r2SCAN+rVV10 predicts that the Ru(0001) surface with a (2×2) quarter-monolayer oxygen overlayer at hcp sites and 7.9 subsequently adsorbed fluorine atoms per nm² (simulation cell with a 1.01 nm² cross-section parallel to the surface) (remark: from a provisional projection) has a mean ICOHP of the intact back bonds to O, Ru before the modification (surface Ru bonded to 1 F of the added atoms) of -1.64 eV and a mean ICOHP of the intact back bonds to O, Ru after the modification (surface Ru bonded to 1 F of the added atoms) of -1.59 eV.